Simulation summary

Calculations on an O atom (bonded to 4 In; 2.97 Å from the defect) at an O vacancy holding one H (charge +1; as H on metal; the missing O was bonded to 4 In; nearest metals In at 2.1 Å, In at 2.2 Å, In at 2.3 Å, In at 2.6 Å and In at 3.5 Å) in amorphous In-Ga-Zn oxide (In:Ga:Zn = 10:1:1) with DFT (r2SCAN) (remark: such values missed their lab check; a learned potential made the glass) yield a nuclear quadrupole coupling constant C_Q of ¹⁷O of 2.08 MHz and an asymmetry parameter η of the electric field gradient tensor of 0.88. Calculations on gaseous GeH2(NH2)⁻ (singlet, anion of: amidodihydridogermanium) with ωB97X-D3(BJ) yield a shortest central atom–ligand distance d(Ge–H) of 1.611 Å, a maximum centre-to-ligand Ge–H distance of 1.630 Å, an interatomic distance d(Ge-N) of 1.961 Å, a H–Ge–H interatomic angle of 92 °, a smallest angle between Ge–H and Ge–N bonds at the same Ge atom of 96 ° and a largest hydrogen–germanium–nitrogen bond angle of 99 °. Calculations on HCl adsorbed on fluorinated bixbyite Y$_{2}$O$_{3}$(111) with 3.1 bridging F per nm² (coverage 0.52 per nm², intact) with HSE06-D3//r2SCAN+rVV10 (remark: not checked against measurements; at best metastable, as a reacted form is lower in r2SCAN+rVV10) yield an E$_{slab}$+ads − E$_{slab}$ − E$_{ads}$,free of -0.43 eV. With PBE0-D3(BJ)//ωB97X-D3(BJ), we obtain for the gas-phase dissociative ionization e⁻ + CuCl(NMe3) → CuCl + NMe3⁺ + 2 e⁻ (remark: not checked against measurements) a thermochemical threshold E$_{th}$(0 K) of 9.42 eV.